Q: What does r2SCAN+rVV10 give for triclinic C$_{36}$H$_{26}$Cl$_2$N$_2$O$_8$ in P-1, #2?
A: The electron occupation of the 2p subshell per nitrogen atom is 3.4, the occupied N 2p band center relative to the valence band maximum is -6.66 eV, the electron occupation of the 3p subshell per chlorine atom is 5.1 and the occupied Cl 3p band center relative to the valence band maximum is -3.31 eV.

Task: estimate the r2SCAN+rVV10 result for rhombohedral Cs$_2$PbNp$_3$S$_8$ in R3m, #160.
Answer: electron occupation of the 5f subshell per neptunium atom 3.9, occupied Np 5f band center relative to the valence band maximum -0.75 eV, electron occupation of the 3p subshell per sulfur atom 4.6 and occupied S 3p band center relative to the valence band maximum -1.95 eV

Task: estimate the r²SCAN result for orthorhombic CaPd$_6$Pt$_6$ in Immm, #71.
Answer: electron occupation of the 4d subshell per palladium atom 9.3, Pd 4d-band center vs. E$_F$ (occupied states) -2.39 eV, electron occupation of the 5d subshell per platinum atom 8.9 and Pt 5d-band center vs. E$_F$ (occupied states) -3.34 eV

Q: What does r²SCAN give for La2Ni3Rh in R-3m?
A: The electron occupation of the 5d subshell per lanthanum atom is 2.5, the La 5d-band center vs. E$_F$ (occupied states) is -2.80 eV, the electron occupation of the 4f subshell per lanthanum atom is 0.3, the La 4f-band center vs. E$_F$ (occupied states) is -1.96 eV, the electron occupation of the 3d subshell per nickel atom is 8.8 and the Ni 3d-band center vs. E$_F$ (occupied states) is -1.81 eV.